Calculated properties

MS2 run on wurtzite aluminum monophosphide(10-10) slab in P6_3mc, no. 186, film thickness 16.8 Å finished: electron affinity = 3.75 eV
PBE run on AgCu2Sn in Pmn21, (100) surface, 4.4 Å film finished: density of states within about 0.2 eV of the Fermi level = 0.418 states/eV per atom
PBE run on Ta2NbC3 in I4/mmm, no. 139 finished: volume = 11.2 Å³/atom
PBEsol run on Hf2Pd(100) slab in I4/mmm, no. 139, film thickness 9.8 Å finished: density of states within about 0.2 eV of the Fermi level = 0.790 states/eV per atom
r²SCANh run on NaLi3H8N4 in I-4, neutral Li vacancy (6-fold site), 32-atom cell finished: calculated widest gap near the Fermi level = 1.767 eV, calculated gap between filled and empty levels = 1.486 eV, net spin moment of the cell = 1 μB, largest spin moment on one atom = 0.366 μB
PBE+D3(BJ) run on K2AgBi in Cmcm, no. 63 finished: mean electron mass = 0.18 m_e
PET-OMat-S (machine-learned potential) run on Zr2TiSnN4Cl4 in Fmm2, sheet, 1 layer (remark: doubtful: it includes the strain energy of another functional's geometry) finished: energy of formation = -1.41 eV/atom
PBEsol run on anti-PbCl2-type dicesium selenide, neutral H_{i} defect, 24 atoms/cell finished: calculated widest gap near the Fermi level = 1.134 eV, calculated gap between filled and empty levels = 0.405 eV
SevenNet-l3i5 (machine-learned potential) run on Na2ZnHfO4 in C2/m, (010) surface, 6.3 Å film finished: surface energy = 1.17 J/m2
PBE0@PBE run on SnPS3 in R-3, no. 148 finished: calculated smallest direct gap = 2.994 eV
r2SCAN run on Ni3Ga, slab model of the (111) surface, approximately 8 Å thick finished: net moment = 0.30 μB/atom
PBEsol run on SrCuP in P6_3/mmc, no. 194, Mn_{Cu} defect, 1 out of 8 finished: density of states within about 0.4 eV of the Fermi level = 0.261 states/eV per atom, spin polarisation near the Fermi level = -23.29 %, net spin moment of the cell = 3.916 μB, largest spin moment on one atom = 3.249 μB
PBEsol+U run on orthorhombic barium metatitanate finished: calculated widest gap near the Fermi level = 2.491 eV, calculated gap between filled and empty levels = 2.491 eV; vs expt.: BaTiO3 (P4mm): band gap = 3.2 eV (undoped)
r2SCAN run on HfNbW2C3 in R3m, neutral Nb vacancy, 28-atom cell finished: density of states within about 0.4 eV of the Fermi level = 0.318 states/eV per atom
r2SCAN run on cubic indium monoarsenide in F-43m, no. 216, neutral As_{i} defect, As-rich environment, 32 atoms per supercell (remark: doubtful: it includes the strain energy of another functional's geometry) finished: defect formation energy = 3.03 eV
PBEsol run on ordered Ba0.5Sr0.5HfO3 in P4/mmm, no. 123 (remark: doubtful) finished: energy of formation = -3.48 eV/atom
RPBE run on ordered W0.5Mo0.5O3 in Pmc2_1, no. 26, 2D sheet, 3 ML (remark: doubtful) finished: electron affinity = 8.43 eV
r2SCAN run on CsCl-type ruthenium monoaluminide(110) slab, film thickness 16.8 Å finished: mean distance to the nearest neighbour = 2.575 Å, distance between the film's outermost nuclei = 14.76 Å, shortest distance between two atoms = 2.563 Å
PBE+D3 run on ordered Al0.75In0.25As in P-43m, no. 215 finished: energy of formation = -0.44 eV/atom
optB88-vdW run on Al2GaP2As(11-20) slab in P3m1, no. 156, film thickness 3.9 Å (remark: doubtful: it includes the strain energy of another functional's geometry) finished: surface energy = 0.79 J/m2
optB88-vdW run on BaSrZrNbO6 in F-43m, neutral Ba vacancy, 40-atom cell (remark: doubtful) finished: density of states within about 0.4 eV of the Fermi level = 0.159 states/eV per atom
PBE run on tricopper phosphide (Cu3P) in P-3c1, no. 165, neutral Cu_{P} defect, P-rich environment, 24 atoms per supercell finished: defect formation energy = 0.51 eV
r²SCAN+D3(BJ) run on α-cristobalite silicon(IV) oxide(100) slab, film thickness 10.1 Å finished: ionization energy = 7.15 eV; vs expt.: SiO2 (amorphous): ionisation energy = 9.4 eV
PBE run on ordered Ga0.5In0.5Sb in P3m1, no. 156 finished: lattice constant a = 4.520 Å, lattice constant c = 7.457 Å
HSE06@PBE run on BiSbTe3 in C2/m, no. 12, 2D sheet, 2 ML finished: calculated band gap = 0.71 eV
HSE06 run on Cr2SbTe(11-20) slab in P-6m2, no. 187, film thickness 4.0 Å finished: calculated band gap = 0.00 eV
r2SCAN run on Ru2Pt in R32, no. 155, neutral v_{Pt} defect, 24 atoms/cell finished: mean outward shift of the defect site's first shell of neighbours = -0.053 Å, largest shift of a host atom = 0.116 Å
PET-MAD-S 1.6 (machine-learned potential) run on ordered Hf0.8Ti0.2N(110) slab in I4/mmm, no. 139, film thickness 8.9 Å finished: surface energy = 1.39 J/m2
optB86b-vdW run on ordered WSe1.5Te0.5 in P2_1/m, no. 11 (remark: doubtful: it includes the strain energy of another functional's geometry) finished: energy of formation = -0.40 eV/atom
PBE run on rubidium tin triiodide (RbSnI3) in Pm-3m, no. 221 finished: calculated band gap = 0.40 eV
PBE+D3 run on ordered In0.5AlGa0.5O3 in R3, no. 146 (remark: doubtful: it includes the strain energy of another functional's geometry) finished: energy of formation = -2.36 eV/atom
PBE run on NiAs-type SnCu finished: density of states within about 0.4 eV of the Fermi level = 0.315 states/eV per atom